Task: estimate the r²SCAN+rVV10 result for the 119Sn Mössbauer resonance in monoclinic SrSnGe2S6 (C2/c).
Answer: isomer shift (IS) at the Sn site relative to CaSnO3 or SnO2 3.83 mm/s, quadrupolar splitting for Sn -1.12 mm/s, Vzz(Sn) 12.4 ×10²¹ V/m² and EFG asymmetry (Sn) 0.72

Q: What does r2SCAN give for trigonal Sr3GaTi2O9 (P-3m1)?
A: The magnetisation μ0M is 0.064 T and the spin polarization ratio at the Fermi level is -59 %.

Q: What does r2SCAN give for SrNbIr2Al (I-4m2)?
A: The absorption cross section per unit volume of a small sphere in water from 400 to 700 nm is 14 μm²/μm³ and the absorption cross section per unit volume of a small sphere in water from 700 to 1350 nm is 6.7 μm²/μm³.

Q: What does HSE06 give for tetragonal NiRh2 (P4/nmm)?
A: The computed band gap is 0.00 eV.

Q: What does r²SCAN+rVV10 give for K2AgPS4 (P-1)?
A: The electron effective mass at 4° from the b axis is 0.49 m0, the electron effective mass at 23° from [111] is 2.9 m0 and the electron effective mass at 16° from [10−1] is 4.6 m0.

Task: estimate the r2SCAN result for YbMn4Al8 (I4/mmm).
Answer: absolute local spin moment on Mn including SOC 2.78 μ_B

Q: What does r2SCAN give for tetragonal Mg6ZnGa (I4/mmm)?
A: The absorption cross section per unit volume of a small sphere in water from 400 to 700 nm is 5.4 μm²/μm³ and the absorption cross section per unit volume of a small sphere in water from 700 to 1350 nm is 1.4 μm²/μm³.

Task: estimate the r²SCAN+rVV10 shifted to the HSE06 gap result for orthorhombic LiTlThSe3 (Cmcm).
Answer: n∞ 2.62, optical dielectric constant 6.86, optical constant n at 589 nm 2.85, long-wavelength Δn 0.134, birefringence at 589 nm 0.174 and Abbe coefficient 8.7

Task: estimate the r²SCAN+rVV10 result for monoclinic Tl3BiO3 (P21/m).
Answer: m*e (∥ layers) 0.25 m0, density-of-states mass of conduction electrons 0.49 m0, conduction-band effective DOS at room temperature 8.6e+18 cm⁻³, energy separation to the next conduction band 0.00 eV, hole effective mass mh* 1.3 m0 and in-plane effective mass of holes 1.1 m0

Task: estimate the r2SCAN result for monoclinic CsLaGe2O6 (C2/c).
Answer: formation energy -2.36 eV per atom

Task: estimate the r2SCAN result for orthorhombic Sr3Pt4In4 (Immm).
Answer: average Bader charge of Sr 1.39 e, average Bader charge of Pt -1.41 e and average Bader charge of In 0.37 e

Task: estimate the r2SCAN result for Al2C (P-3m1).
Answer: real part of the dielectric constant at a wavelength of 633 nm 7.4 and ε″(633 nm) 12

Task: estimate the r2SCAN result for orthorhombic Ag3Au3Ga2 (Cmcm).
Answer: Vzz(Ga) 4.79 ×10²¹ V/m², EFG asymmetry (Ga) 0.46, magnitude of the Ga quadrupole coupling constant 19.8 MHz and highest-frequency Ga NQR line 10.2 MHz

Task: estimate the r²SCAN+SOC result for V2Te2O9 (P21/c).
Answer: spin splitting ΔEVB 0.00 meV, k-linear spin-splitting coefficient of the valence band 0.00 eV Å, SOC-induced conduction-band spin splitting 0.00 meV and spin-splitting coefficient α for conduction electrons 0.00 eV Å

Q: What does r²SCAN+SOC give for tetragonal FeRh2Ir9 (P4/mmm)?
A: The Fe orbital moment for magnetization along the c axis is 0.089 μ_B, the Rh orbital moment for magnetization along the c axis is 0.002 μ_B, the orbital magnetic moment of iron with spins along the a axis is 0.083 μ_B and the orbital magnetic moment of rhodium with spins along the a axis is -0.013 μ_B.

Q: What does r2SCAN give for monoclinic Zn2(O2)(SeO4)2 (P21/c)?
A: The second-order elastic constant C46 is 1.7 GPa.